First-principles data

[transition-state theory on HSE06-D3(BJ)//r²SCAN+rVV10] a-SiO2 with an OH site density of 4.1 sites/nm², tetraisopropoxohafnium adsorbed on a full inhibitor layer of acetic acid (bound by AcOH + OH* → C2H3O2* + H2O; 3.4 per nm²), less one molecule per cell,, 1.45 nm² surface unit cell (remark: not checked against measurements; one patch of a glass that a learned potential made; the slab has a lower form; with estimated vibrations): Arrhenius activation energy Ea,des for desorption of the intact molecule, T = 250 °C = 1.56 eV, log10 k_des (k_des in s⁻¹) for desorption of the intact molecule at 150 °C = 3.1, log10 k_des (k_des in s⁻¹) for desorption of the intact molecule at 250 °C = 6.6, log10 k_des (k_des in s⁻¹) for desorption of the intact molecule at 350 °C = 9.0
[transition-state theory on ωB97M-V//r²SCAN+rVV10] amorphous Si3N4, surface groups: 4.3 NH2/nm² + 4.3 NH/nm², pentakis(dimethylamido)tantalum adsorbed, 1.16 nm² surface unit cell (remark: not checked against measurements; one patch of a glass that a learned potential made; the slab has a lower form): Arrhenius activation energy Ea,des for desorption of the intact molecule, T = 250 °C = 1.09 eV, log10 k_des (k_des in s⁻¹) for desorption of the intact molecule at 150 °C = 5.9, log10 k_des (k_des in s⁻¹) for desorption of the intact molecule at 250 °C = 8.5, log10 k_des (k_des in s⁻¹) for desorption of the intact molecule at 350 °C = 10.1, log10 k_des (k_des in s⁻¹) for desorption of the intact molecule at 450 °C = 11.3
[transition-state theory on r²SCAN+rVV10] bare Ru(0001) slab, HfCl4 adsorbed on a full inhibitor layer of trimethylamine (bound by NMe3 → C3H8N* + ½ H2; 3.2 per nm²), less one molecule per cell,, 1.57 nm² surface unit cell (remark: not checked against measurements; with estimated vibrations): Arrhenius activation energy Ea,des for desorption of the intact molecule, T = 250 °C = 2.42 eV, log10 of the desorption prefactor of the molecularly adsorbed species in s⁻¹ at 250 °C = 17.6, log10 k_des (k_des in s⁻¹) for desorption of the intact molecule at 150 °C = -11.3, log10 k_des (k_des in s⁻¹) for desorption of the intact molecule at 250 °C = -5.8, log10 k_des (k_des in s⁻¹) for desorption of the intact molecule at 350 °C = -2.0
[transition-state theory on rev-vdW-DF2//r²SCAN+rVV10] bare W(110), bis(tert-butylimido)bis(dimethylamido)molybdenum adsorbed on a full inhibitor layer of (dimethylamino)trimethylsilane (bound by SiMe3(NMe2) → SiC5H14N* + ½ H2; 2.0 per nm²), less one molecule per cell,, 1.48 nm² cell (remark: not checked against measurements; the inhibitors move aside, over an unknown barrier; with estimated vibrations): Arrhenius activation energy Ea,des for desorption of the intact molecule, T = 250 °C = 2.86 eV, log10 k_des (k_des in s⁻¹) for desorption of the intact molecule at 150 °C = -10.6, log10 k_des (k_des in s⁻¹) for desorption of the intact molecule at 250 °C = -4.0, log10 k_des (k_des in s⁻¹) for desorption of the intact molecule at 350 °C = 0.4
[transition-state theory on ωB97M-V//r²SCAN+rVV10] a-Al2O3 with an OH site density of 7.2 sites/nm², bis(ethylcyclopentadienyl)ruthenium adsorbed on a full inhibitor layer of acetylacetone (enol) (bound by Hacac + OH* → C5H7O2* + H2O; 3.6 per nm²), 1.11 nm² surface unit cell (remark: not checked against measurements; crowded by its periodic images; one patch of a glass that a learned potential made; the slab has a lower form; with estimated vibrations): Arrhenius activation energy Ea,des for desorption of the intact molecule, T = 250 °C = 0.72 eV, log10 k_des (k_des in s⁻¹) for desorption of the intact molecule at 150 °C = 9.7, log10 k_des (k_des in s⁻¹) for desorption of the intact molecule at 250 °C = 11.3, log10 k_des (k_des in s⁻¹) for desorption of the intact molecule at 350 °C = 12.4